DFT results

Within r²SCAN, V<sub>3</sub>Fe<sub>5</sub>H [P4/mmm] is found to have a total magnetic moment per atom of 1.2 Bohr magnetons per atom.
Within r²SCAN, HfTiBN [Cmcm] is found to have a cell volume per atom of 11 A^3/atom.
K<sub>3</sub>Au<sub>3</sub>P<sub>2</sub> [R-3m] was studied in r²SCAN, where its ΔE<sub>f</sub> equals -0.6 eV/atom.
RbB<sub>2</sub>F<sub>7</sub> [C2] was studied in PBE0, where its total magnetic moment per atom equals 0.0 Bohr magnetons per atom.
Within DD-r2SCANH with spin-orbit coupling, Cu<sub>3</sub>TaTe<sub>4</sub> [P-43m] is found to have a calculated band-gap energy of 1.7 eV.
BaLu<sub>2</sub>S<sub>4</sub> [P2/m] was studied in r²SCAN, where its ΔE<sub>f</sub> equals -2.4 eV/atom.
Ca2GaGeN [P21/m] was studied in r2SCAN, of the electrons alone, at long wavelengths, where its refr. index equals 3.380 and its birefringence equals 0.900.
Within HSE06 with spin-orbit coupling where it matters, InI [Cmcm] is found to have an effective mass of electrons of 0.24 m₀.